Formula  Symmetry  Case  Functional  Work function [eV]
Mo4GaGeC2  P-6m2  (11-20) surface, 4.6 Å film  LDA  4.47